Computed values

[PET-OMat-S (machine-learned potential)] Nb6VAl (Pm-3), Mo at the vanadium position, on 1 of 4 sublattice sites: substitution energy = -0.19 eV